Simulation summary

compound & space group & system & method & remark & result \\
\hline
TiSiO$_{4}$ (titanium orthosilicate) & Cc, No. 9 & - & DFT-LDA & doubtful & hole eff. mass (directional harmonic avg.) 1.596 m_0 \\
InAl$_{3}$O$_{6}$ & R3, No. 146 & - & DFT-LDA & - & hole eff. mass (directional harmonic avg.) 2.066 m_0 \\
InGa3S4 & P3m1 & +2% biaxial strain in the (0001) plane & r²SCAN+rVV10 & - & hole eff. mass (directional harmonic avg.) 0.412 m_0; E$_{strain}$ 7.375 meV per atom; avg. in-plane stress (+ = tension) 2.511 GPa \\
YSc$_{3}$In$_{2}$N$_{6}$ & Cm, No. 8 & -2.25% uniaxial deformation along [100], cell otherwise fixed & WC & - & hole eff. mass (directional harmonic avg.) 0.586 m_0 \\